LDA predicts that Zn2SO [P-4m2, tetragonal] (remark: doubtful: the cell and its end members may not have kept one structure) has an energy of mixing from ZnS and ZnO in the F-43m structure of 100.7 meV/atom.